Relaxed structures from a DFT study of RhCl(CO) adsorbed on Si-terminated MnP-type RhSi(011) (axes b < a < c) precovered with 15.2 Si per nm²

They can include metastable forms and reference structures, such as a clean host or a free molecule. Learned potentials proposed many of the starting structures, and made any amorphous part.

A slab (CClORh49Si72), relaxed in rev-vdW-DF2 with the first 48 atoms held:
124
Lattice="13.2151 0 0 -5.5688 11.9845 0 0 0 25" pbc="T T F"
Si 12.645 1.027 6
Si 5.431 1.414 6
Si 7.949 4.023 6
Si 0.735 4.41 6
Si 3.253 7.019 6
Si 9.255 7.406 6
Si -1.443 10.016 6
Si 4.559 10.403 6
Rh 10.353 0.718 6.726
Rh 1.421 2.201 6.726
Rh 5.657 3.714 6.726
Rh 9.94 5.197 6.726
Rh 0.961 6.71 6.726
Rh 5.244 8.194 6.726
Rh -3.735 9.707 6.726
Rh 0.548 11.19 6.726
Rh 3.475 0.243 6.992
Rh 7.711 1.756 6.992
Rh -1.221 3.239 6.992
Rh 3.015 4.752 6.992
Rh 7.298 6.235 6.992
Rh -1.681 7.748 6.992
Rh 2.602 9.231 6.992
Rh 6.838 10.744 6.992
Si 3.701 2.543 7.718
Si 9.702 2.93 7.718
Si -0.995 5.539 7.718
Si 5.006 5.926 7.718
Si 7.524 8.535 7.718
Si 0.31 8.922 7.718
Si 2.828 11.531 7.718
Si -4.386 11.918 7.718
Si 0.161 2.173 8.795
Si 6.162 2.559 8.795
Si 8.68 5.169 8.795
Si 1.466 5.556 8.795
Si 3.984 8.165 8.795
Si -3.23 8.552 8.795
Si -0.712 11.161 8.795
Si 5.289 11.548 8.795
Rh 6.848 0.35 9.521
Rh 11.084 1.863 9.521
Rh 2.152 3.346 9.521
Rh 6.388 4.859 9.521
Rh -2.544 6.343 9.521
Rh 1.692 7.856 9.521
Rh 5.975 9.339 9.521
Rh -3.004 10.852 9.521
Rh 4.221 1.397 9.823
Rh 8.437 2.923 9.811
Rh -0.48 4.396 9.774
Rh 3.761 5.919 9.763
Rh 8.053 7.4 9.791
Rh -0.95 8.911 9.804
Rh 3.364 10.41 9.78
Rh 7.584 11.918 9.786
Si 9.084 0.737 10.491
Si 1.944 1.059 10.521
Si 4.448 3.703 10.471
Si 10.451 4.08 10.481
Si -0.288 6.696 10.533
Si 5.765 7.067 10.472
Si 8.249 9.717 10.463
Si 1.052 10.088 10.458
Si 5.632 0.384 11.621
Si 11.644 0.752 11.575
Si 0.911 3.361 11.56
Si 9.43 6.348 11.605
Si 2.215 6.721 11.557
Si 4.775 9.348 11.596
Si -2.457 9.774 11.646
Si 6.902 3.74 11.657
Rh 2.922 4.544 12.22
Rh 2.454 9.027 12.179
Rh -1.364 3.096 12.32
Rh 7.085 6.051 12.336
Rh 6.777 10.521 12.303
Rh -1.768 7.524 12.406
Rh 3.288 0.076 12.534
Rh 7.629 1.556 12.534
Rh 9.176 4.057 12.535
Rh 4.472 7.11 12.504
Rh 8.787 8.511 12.454
Rh -0.176 10.046 12.544
Rh 4.106 11.516 12.461
Rh 0.646 1.111 12.59
Rh 4.931 2.555 12.585
Rh 0.294 5.568 12.619
Si 10.011 1.797 13.297
Si 2.636 2.377 13.31
Si 5.116 4.912 13.335
Si -2.102 5.325 13.261
Si 6.505 8.264 13.301
Si -4.263 10.816 13.32
Si 1.837 11.192 13.258
Si 0.625 7.86 13.356
Si 3.01 8.08 14.334
Si -0.797 1.942 14.445
Si 1.85 4.614 14.392
Si 6.247 1.365 14.518
Si -0.845 11.453 14.492
Si -0.499 4.231 14.73
Si 7.055 6.148 14.752
Si -2.167 7.62 14.823
Si 6.631 10.404 14.752
Si 2.568 0.389 14.949
Si 8.954 4.792 14.879
Si 9.017 8.694 14.937
Si 4.585 11.456 14.917
Si 8.372 2.517 14.957
Si 4.71 2.949 15.144
Si -0.453 9.216 15.121
Si 2.634 10.257 15.26
Si 3.268 6.082 15.54
Si 2.454 2.626 15.822
Si 10.454 1.58 15.85
Si 5.341 5.031 15.923
Si -2.211 5.478 15.884
Si 6.846 8.24 15.883
Si -4.504 10.804 15.914
Rh 1.41 8.639 16.351
Cl 2.315 6.497 17.476
C 0.723 9.54 17.841
O 0.322 10.198 18.702

A slab (CClORh49Si72), relaxed in rev-vdW-DF2 with the first 48 atoms held:
124
Lattice="13.2151 0 0 -5.5688 11.9845 0 0 0 25" pbc="T T F"
Si 12.645 1.027 6
Si 5.431 1.414 6
Si 7.949 4.023 6
Si 0.735 4.41 6
Si 3.253 7.019 6
Si 9.255 7.406 6
Si -1.443 10.016 6
Si 4.559 10.403 6
Rh 10.353 0.718 6.726
Rh 1.421 2.201 6.726
Rh 5.657 3.714 6.726
Rh 9.94 5.197 6.726
Rh 0.961 6.71 6.726
Rh 5.244 8.194 6.726
Rh -3.735 9.707 6.726
Rh 0.548 11.19 6.726
Rh 3.475 0.243 6.992
Rh 7.711 1.756 6.992
Rh -1.221 3.239 6.992
Rh 3.015 4.752 6.992
Rh 7.298 6.235 6.992
Rh -1.681 7.748 6.992
Rh 2.602 9.231 6.992
Rh 6.838 10.744 6.992
Si 3.701 2.543 7.718
Si 9.702 2.93 7.718
Si -0.995 5.539 7.718
Si 5.006 5.926 7.718
Si 7.524 8.535 7.718
Si 0.31 8.922 7.718
Si 2.828 11.531 7.718
Si -4.386 11.918 7.718
Si 0.161 2.173 8.795
Si 6.162 2.559 8.795
Si 8.68 5.169 8.795
Si 1.466 5.556 8.795
Si 3.984 8.165 8.795
Si -3.23 8.552 8.795
Si -0.712 11.161 8.795
Si 5.289 11.548 8.795
Rh 6.848 0.35 9.521
Rh 11.084 1.863 9.521
Rh 2.152 3.346 9.521
Rh 6.388 4.859 9.521
Rh -2.544 6.343 9.521
Rh 1.692 7.856 9.521
Rh 5.975 9.339 9.521
Rh -3.004 10.852 9.521
Rh 4.231 1.418 9.798
Rh 8.449 2.917 9.82
Rh -0.472 4.394 9.773
Rh 3.757 5.918 9.774
Rh 8.048 7.391 9.784
Rh -0.94 8.901 9.799
Rh 3.357 10.411 9.78
Rh 7.579 11.915 9.773
Si 8.249 9.715 10.434
Si 9.096 0.722 10.518
Si 1.917 1.093 10.501
Si 4.437 3.71 10.492
Si 10.471 4.068 10.483
Si -0.274 6.684 10.531
Si 5.755 7.066 10.494
Si 1.032 10.104 10.481
Si 5.671 0.396 11.628
Si 11.671 0.755 11.585
Si 0.964 3.4 11.586
Si 6.947 3.734 11.629
Si 9.45 6.328 11.601
Si 2.214 6.746 11.56
Si 4.764 9.353 11.598
Si -2.426 9.735 11.61
Rh 2.445 9.056 12.168
Rh 3.308 0.065 12.305
Rh -1.32 3.075 12.337
Rh 2.971 4.604 12.31
Rh 7.114 6.05 12.34
Rh 6.784 10.52 12.277
Rh -1.731 7.525 12.398
Rh 8.801 8.489 12.405
Rh 7.646 1.568 12.535
Rh 9.213 4.059 12.543
Rh 4.098 11.519 12.532
Rh 4.97 2.561 12.582
Rh 0.31 5.561 12.623
Rh 4.49 7.132 12.593
Rh -0.196 10.091 12.619
Rh 0.73 1.125 12.734
Si -4.254 10.779 13.248
Si 10.038 1.802 13.292
Si 2.721 2.423 13.307
Si 5.244 4.882 13.334
Si -2.076 5.338 13.287
Si 0.588 7.888 13.327
Si 6.546 8.251 13.309
Si 1.822 11.219 13.296
Si 2.997 8.221 14.301
Si -1.448 11.462 14.397
Si -0.78 1.988 14.47
Si 1.842 4.602 14.502
Si 6.509 1.343 14.728
Si 6.646 10.315 14.741
Si -0.478 4.263 14.784
Si 7.144 6.124 14.771
Si -3.94 8.722 14.822
Si 2.042 0.625 14.91
Si 9.06 4.82 14.902
Si 3.577 6.07 14.882
Si -1.895 7.633 14.862
Si 4.664 11.447 14.942
Si 8.516 2.571 15.01
Si 4.874 2.929 15.105
Rh 0.555 11.005 15.443
Si 2.82 10.218 15.489
Si 0.139 8.639 15.561
Si 10.542 1.552 15.904
Si 2.619 2.723 15.851
Si -2.154 5.513 15.935
Si 7.143 8.232 15.905
Si -4.532 10.72 15.93
Si 5.406 5.054 15.987
C 0.06 11.37 17.245
Cl 0.827 7.561 17.253
O -0.219 11.631 18.331

A slab (CClORh49Si72), relaxed in rev-vdW-DF2 with the first 48 atoms held:
124
Lattice="13.2151 0 0 -5.5688 11.9845 0 0 0 25" pbc="T T F"
Si 12.645 1.027 6
Si 5.431 1.414 6
Si 7.949 4.023 6
Si 0.735 4.41 6
Si 3.253 7.019 6
Si 9.255 7.406 6
Si -1.443 10.016 6
Si 4.559 10.403 6
Rh 10.353 0.718 6.726
Rh 1.421 2.201 6.726
Rh 5.657 3.714 6.726
Rh 9.94 5.197 6.726
Rh 0.961 6.71 6.726
Rh 5.244 8.194 6.726
Rh -3.735 9.707 6.726
Rh 0.548 11.19 6.726
Rh 3.475 0.243 6.992
Rh 7.711 1.756 6.992
Rh -1.221 3.239 6.992
Rh 3.015 4.752 6.992
Rh 7.298 6.235 6.992
Rh -1.681 7.748 6.992
Rh 2.602 9.231 6.992
Rh 6.838 10.744 6.992
Si 3.701 2.543 7.718
Si 9.702 2.93 7.718
Si -0.995 5.539 7.718
Si 5.006 5.926 7.718
Si 7.524 8.535 7.718
Si 0.31 8.922 7.718
Si 2.828 11.531 7.718
Si -4.386 11.918 7.718
Si 0.161 2.173 8.795
Si 6.162 2.559 8.795
Si 8.68 5.169 8.795
Si 1.466 5.556 8.795
Si 3.984 8.165 8.795
Si -3.23 8.552 8.795
Si -0.712 11.161 8.795
Si 5.289 11.548 8.795
Rh 6.848 0.35 9.521
Rh 11.084 1.863 9.521
Rh 2.152 3.346 9.521
Rh 6.388 4.859 9.521
Rh -2.544 6.343 9.521
Rh 1.692 7.856 9.521
Rh 5.975 9.339 9.521
Rh -3.004 10.852 9.521
Rh 4.216 1.4 9.825
Rh 8.437 2.923 9.81
Rh -0.478 4.394 9.774
Rh 3.762 5.936 9.782
Rh 8.058 7.4 9.791
Rh -0.933 8.931 9.813
Rh 3.348 10.393 9.815
Rh 7.581 11.915 9.786
Si 5.791 7.066 10.441
Si 9.09 0.734 10.483
Si 1.944 1.054 10.52
Si 4.436 3.713 10.48
Si 10.451 4.072 10.476
Si -0.265 6.702 10.494
Si 8.248 9.725 10.456
Si 1.059 10.067 10.505
Si 5.607 0.422 11.598
Si 11.639 0.735 11.572
Si 0.923 3.343 11.557
Si 6.894 3.763 11.65
Si 9.403 6.331 11.595
Si 2.186 6.763 11.6
Si 4.753 9.342 11.592
Si -2.449 9.794 11.649
Rh 2.905 4.552 12.245
Rh -1.371 3.075 12.314
Rh -1.761 7.525 12.312
Rh 6.769 10.505 12.313
Rh 7.085 6.047 12.366
Rh 8.793 8.504 12.423
Rh 2.453 9.034 12.41
Rh 7.642 1.592 12.501
Rh 9.175 4.061 12.546
Rh 4.48 7.084 12.453
Rh 4.103 11.517 12.483
Rh 3.306 0.09 12.573
Rh 0.65 1.094 12.582
Rh 4.929 2.578 12.599
Rh 0.269 5.535 12.551
Rh -0.194 10.03 12.621
Si 1.783 11.275 13.113
Si -2.103 5.331 13.221
Si 10.01 1.808 13.293
Si 2.632 2.377 13.326
Si 6.522 8.248 13.3
Si -4.256 10.814 13.314
Si 5.08 4.931 13.379
Si 0.468 7.779 13.5
Si 3.348 7.907 14.321
Si -0.794 1.876 14.44
Si 1.8 4.602 14.378
Si 6.262 1.467 14.498
Si -0.77 11.568 14.555
Si -0.524 4.166 14.662
Si -2.055 7.593 14.678
Si 6.999 6.148 14.805
Si 6.659 10.364 14.774
Si 8.909 4.796 14.882
Si 9.152 8.71 14.874
Si 4.639 11.489 14.921
Si 2.599 0.375 14.979
Si 8.376 2.524 14.97
Si 2.817 10.077 14.985
Si 4.692 2.99 15.195
Si 0.393 9.7 15.258
Si 3.066 6.071 15.686
Si 2.434 2.613 15.832
Si -2.183 5.463 15.797
Si 10.443 1.599 15.881
Si 7.023 8.249 15.923
Si -4.465 10.777 15.926
Si 5.229 5.091 15.984
Rh -0.175 7.652 16.015
Cl 1.885 6.557 17.419
C -1.133 8.23 17.575
O -1.785 8.752 18.367
